DFT results

RhNi2Ca2Ge2 in #51 by DFT-r2SCAN → interband ε2 (0.5 eV) 44, interband ε2 (0.75 eV) 43, interband ε2 (1 eV) 45, interband ε2 (1.25 eV) 36, interband ε2 (1.5 eV) 24, interband ε2 (2 eV) 15